When Ba$_{3}$NSn [P6$_{3}$/mmc, #194] is calculated with r²SCAN+rVV10, the ΔH$_{f}$ is -0.8 eV atom⁻¹. When CuTe$_{3}$TlZr [P2$_{1}$/m, #11] is calculated with r²SCAN, the theoretical density is 6.87 g cm⁻³, the ΔE vs. competing phases is -8 meV atom⁻¹ and the E$_{coh}$ per atom is 3.77 eV atom⁻¹. We ran r²SCAN+rVV10 on As$_{2}$Be$_{2}$Na [Pnma, #62] and found that its plasma energy (minimum over polarisation directions) is 1.88 eV, its solar-weighted absorptance of a planar surface is 57 %, its −Re(ε)/Im(ε) at a wavelength of 633 nm is 0.19, its 633 nm reflectivity is 39 %, its visible light transmittance of a film 10 nm thick is 73 % and its absolute reflectance anisotropy between polarizations at 633 nm is 42 points. When ErP$_{2}$Se$_{6}$Tl [P2$_{1}$, #4] is calculated with r²SCAN+rVV10, the frequency of the softest optical mode at the Brillouin-zone center is 34 1/cm, the highest zone-centre vibrational frequency including the LO shift is 509 1/cm and the mean polar phonon frequency is 67 1/cm.